Calculated properties

With rev-vdW-DF2, we obtain for adsorbed CFO on Ir(111) a shortest bond from adsorbate O to surface Ir of 2.18 Å, a shortest bond from adsorbate C to surface Ir of 1.97 Å, a O-C bond length within the adsorbate of 1.25 Å and a C-F bond length within the adsorbate of 1.34 Å.